Computed values

r2SCAN meta-GGA predicts that face-centered cubic Al has a near-Fermi-level density of states (DOS, window half-width ≈ 0.4 eV) of 0.356 states/eV per atom.